At the r2SCAN + harmonic transition-state theory level, $\mathrm{He_{i}}$ migration in TiAl (titanium aluminide) (No. 123) (in a 1 bar helium atmosphere, along [001] where transport is fastest, solute assumed to remain dilute and form no compounds) (remark: not checked against measurements; run without spin, though r2SCAN would give the crystal moments) shows a log₁₀[Φ/(atoms m⁻¹ s⁻¹)] at 100 °C of -35.8, a log₁₀[Φ/(atoms m⁻¹ s⁻¹)] at 400 °C of -12.5 and a log₁₀[Φ/(atoms m⁻¹ s⁻¹)] at 800 °C of -1.7.

According to PBEsol + harmonic transition-state theory on rescaled r2SCAN geometries and vibrations, $\mathrm{P_{i}}$ migration in TiSi$_2$ (titanium disilicide) (No. 63) (P on the Si site with that atom kicked out in the ground state, along the fastest diffusion direction, [001], PH$_3$ and H$_2$ at 1 bar each, assuming a dilute solution and no compound formation) (remark: not checked against measurements; the lowest interstitial has a host atom off its site, which may take a high barrier to reach; in the undisturbed crystal it would dissolve less, bind to vacancies more strongly and perhaps move faster; one saddle of the network is mostly a move of host atoms, with an assumed prefactor; a lower path may have been missed; reaching this path from the most stable site may cost more) has a log₁₀[Φ/(atoms m⁻¹ s⁻¹)] at 100 °C of -44.8, a log₁₀[Φ/(atoms m⁻¹ s⁻¹)] at 400 °C of -14.8 and a log₁₀[Φ/(atoms m⁻¹ s⁻¹)] at 800 °C of -0.8.